1. gas-phase dissociation InMe2(GeH3) → InMe(GeH3) + CH3: B2GP-PLYP-D3(BJ)//ωB97X-D3(BJ) (remark: not checked against measurements) energy required to break the bond at T = 0 K 2.59 eV
2. removal of one iodine atom from an isolated RuI(CO)2 molecule to leave Ru(CO)2: B2GP-PLYP-D3(BJ)//ωB97X-D3(BJ) (remark: not checked against measurements) energy required to break the bond at T = 0 K 2.67 eV
3. gas-phase dissociation Ir(dmae) → Ir + dmae, dmae: 2-dimethylaminoethoxo: B2GP-PLYP-D3(BJ)//ωB97X-D3(BJ) (remark: not checked against measurements) energy required to break the bond at T = 0 K 3.65 eV
4. gas-phase FeBr homolysis to Fe and Br: B2GP-PLYP-D3(BJ)//ωB97X-D3(BJ) (remark: not checked against measurements; includes a large, rough spin-orbit shift; a ground state's spin is unsure) energy required to break the bond at T = 0 K 2.81 eV
5. the gas-phase dissociation GeClI2 → GeI2 + Cl: PBE0-D3(BJ)//ωB97X-D3(BJ) (remark: not checked against measurements) energy required to break the bond at T = 0 K 2.30 eV
6. gas-phase dissociation Htriaz → triaz + H, parent molecule: 1,3-diisopropyltriazene, triaz: the neutral radical of the 1,3-diisopropyltriazenido ligand: B2GP-PLYP-D3(BJ)//ωB97X-D3(BJ) (remark: not checked against measurements) energy required to break the bond at T = 0 K 3.95 eV
7. gas-phase dissociation Hf(NEt2) → Hf + NEt2: PBE0-D3(BJ)//ωB97X-D3(BJ) (remark: not checked against measurements; an atom's spin-orbit lowering may be too small) energy required to break the bond at T = 0 K 3.84 eV
8. the gas-phase dissociation YCl3(NHMe2) → YCl3 + HNMe2: ωB97M-V//ωB97X-D3(BJ) (remark: not checked against measurements) energy required to break the bond at T = 0 K 1.69 eV
9. removal of one fluorine atom from an isolated CuF2 molecule to leave CuF: ωB97M-V//ωB97X-D3(BJ) (remark: not checked against measurements) energy required to break the bond at T = 0 K 3.75 eV
10. bond scission in a free Ni(CO)2(N2) molecule to form Ni(CO)2 and N2: B2GP-PLYP-D3(BJ)//ωB97X-D3(BJ) (remark: not checked against measurements) energy required to break the bond at T = 0 K 0.92 eV
11. bond scission in a free Sr(O2CH)2 molecule to form Sr(O2CH) and O2CH: ωB97M-V//ωB97X-D3(BJ) (remark: not checked against measurements) energy required to break the bond at T = 0 K 5.73 eV
12. removal of one fluorine atom from an isolated CH2FBr molecule to leave CH2Br: CCSD(T)//ωB97X-D3(BJ) (remark: not checked against measurements) energy required to break the bond at T = 0 K 4.64 eV
13. gas-phase dissociation SeMeCl → SeMe + Cl: ωB97M-V//ωB97X-D3(BJ) (remark: not checked against measurements) energy required to break the bond at T = 0 K 2.61 eV
14. gas-phase dissociation BCl3(NHMe2) → BCl3 + HNMe2: ωB97M-V//ωB97X-D3(BJ) (remark: not checked against measurements) energy required to break the bond at T = 0 K 1.36 eV
15. gas-phase dissociation TiCl4(PMe3) → TiCl4 + PMe3: B2GP-PLYP-D3(BJ)//ωB97X-D3(BJ) (remark: not checked against measurements) energy required to break the bond at T = 0 K 0.96 eV
16. gas-phase dissociation GaMe2(NH2) → GaMe(NH2) + CH3: CCSD(T)//ωB97X-D3(BJ) (remark: not checked against measurements) energy required to break the bond at T = 0 K 3.31 eV
17. gas-phase dissociation ZnMe(O2CH) → Zn(O2CH) + CH3: CCSD(T)//ωB97X-D3(BJ) (remark: not checked against measurements) energy required to break the bond at T = 0 K 3.22 eV
18. the gas-phase dissociation PH2(NHMe) → PH(NHMe) + H: CCSD(T)//ωB97X-D3(BJ) (remark: not checked against measurements) energy required to break the bond at T = 0 K 3.20 eV
19. removal of one iodine atom from an isolated AsO2I molecule to leave AsO2: B2GP-PLYP-D3(BJ)//ωB97X-D3(BJ) (remark: not checked against measurements) energy required to break the bond at T = 0 K 1.57 eV
20. gas-phase dissociation GeMe2(NH2) → GeMe2 + NH2: r²SCAN-D4//ωB97X-D3(BJ) (remark: not checked against measurements; a structure keeps a stray imaginary mode) energy required to break the bond at T = 0 K 2.59 eV
21. bond scission in a free Mo(O2CH)3 molecule to form Mo(O2CH)2 and O2CH: B2GP-PLYP-D3(BJ)//ωB97X-D3(BJ) (remark: not checked against measurements) energy required to break the bond at T = 0 K 4.28 eV
22. vapor-phase In(OH2) splitting into one indium atom and H2O: ωB97M-V//ωB97X-D3(BJ) (remark: not checked against measurements) energy required to break the bond at T = 0 K 0.11 eV
23. gas-phase dissociation SiF3(SMe) → SiF3 + SMe: PBE0-D3(BJ)//ωB97X-D3(BJ) (remark: not checked against measurements) energy required to break the bond at T = 0 K 3.88 eV
24. the gas-phase dissociation SnMeI → SnI + CH3: PBE0-D3(BJ)//ωB97X-D3(BJ) (remark: not checked against measurements) energy required to break the bond at T = 0 K 2.24 eV
25. the gas-phase dissociation GeMe2(SiH3) → GeMe2 + SiH3: B2GP-PLYP-D3(BJ)//ωB97X-D3(BJ) (remark: not checked against measurements; a structure keeps a stray imaginary mode) energy required to break the bond at T = 0 K 1.95 eV
26. gas-phase dissociation Al(EtCp)Me2 → AlMe2 + EtCp: ωB97M-V//ωB97X-D3(BJ) (remark: not checked against measurements) energy required to break the bond at T = 0 K 3.49 eV
27. the gas-phase dissociation CoCp(CO)(PH3) → CoCp(PH3) + CO: B2GP-PLYP-D3(BJ)//ωB97X-D3(BJ) (remark: not checked against measurements) energy required to break the bond at T = 0 K 2.45 eV
28. the gas-phase dissociation BCl(NMe3) → BCl + NMe3: CCSD(T)//ωB97X-D3(BJ) (remark: not checked against measurements) energy required to break the bond at T = 0 K 0.54 eV
29. the gas-phase dissociation ZrCpF → ZrCp + F: ωB97M-V//ωB97X-D3(BJ) (remark: not checked against measurements; a ground state's spin is unsure) energy required to break the bond at T = 0 K 6.93 eV
30. gas-phase TiH homolysis to Ti and H: r²SCAN-D4//ωB97X-D3(BJ) (remark: not checked against measurements; a ground state's spin is unsure) energy required to break the bond at T = 0 K 2.99 eV
31. the gas-phase dissociation CH2=CMeCOOMe → CH3C(CH2)CO2 + CH3, parent molecule: methyl methacrylate: CCSD(T)//ωB97X-D3(BJ) (remark: not checked against measurements) energy required to break the bond at T = 0 K 3.73 eV
32. the gas-phase dissociation WH2Cl3 → WH2Cl2 + Cl: PBE0-D3(BJ)//ωB97X-D3(BJ) (remark: not checked against measurements; a structure keeps a stray imaginary mode) energy required to break the bond at T = 0 K 3.60 eV